DFT results

## Ni4Cu3 (I4/mmm)
EAM (force field) results
G_H: 66.66 GPa
Young's modulus (Voigt–Reuss–Hill average): 176.3 GPa
elastic stiffness constant C11: 276.1 GPa
elastic stiffness constant C12: 78.53 GPa
elastic stiffness constant C13: 142.3 GPa
elastic stiffness constant C33: 212.4 GPa

## Al6NP4As (P3m1), 8 GPa
r²SCAN results
calculated E_g^dir: 0.719 eV